Calculated properties

We ran DFT (PBEsol) on tetragonal AlFe2Mo (space group I4/mmm) (biaxially strained by +0.75% in the (001) plane) and found that its net magnetization is 0.00 μB per atom.
We ran SCAN on cubic SrVO3 (space group Pm-3m) (-1.5% biaxial strain in the (110) plane) (remark: doubtful) and found that its net magnetization is 0.20 μB per atom.